Calculated properties

LDA predicts that hexagonal Hf₂P (P-62m) has a mean density of states in a window of roughly ±0.2 eV centred on E_F of 0.673 states/eV per atom.
LDA gives hcp scandium (P6₃/mmc) a mean density of states in a window of roughly ±0.2 eV centred on E_F of 1.821 states/eV per atom, a mean Fermi velocity ⟨v_F⟩ of 2.620 10⁵ m/s, a directionally averaged bare plasma frequency of 4.198 eV, an unscreened plasma energy in the basal plane of 3.423 eV, a Drude ħω_p (c-axis component) of 5.424 eV and a (ρλ)_avg over directions of 8.254 10⁻¹⁶ Ω m².
WC predicts that monoclinic PtCuAl₂ (Cm) has a mean density of states in a window of roughly ±0.2 eV centred on E_F of 0.262 states/eV per atom and a mean Fermi velocity ⟨v_F⟩ of 7.760 10⁵ m/s.
r²SCAN+rVV10 predicts that tetragonal CoPtNi₂Al₄ (I4/mmm) (-1.5% biaxial strain in the (001) plane) has a mean density of states in a window of roughly ±0.2 eV centred on E_F of 0.338 states/eV per atom, a spin polarization ratio near the Fermi energy of -12.69 % and a largest local magnetic moment (spin contribution) of 1.362 μB.